Calculated properties

compound	symmetry	case	theory	volume [Å³/atom]
ZrNb2Si2C5	P3m1	ordering with P3m1 symmetry, 20% of pairs unlike	r2SCAN	13.0
rhombohedral Gd6UO12	-	-	PBEsol	14.4
CrV2WN4	P-6m2	+1.5% uniaxial strain parallel to [0001]	r2SCAN	9.0
CoAuCu4Sn6	P-3m1	-	r2SCAN	18.9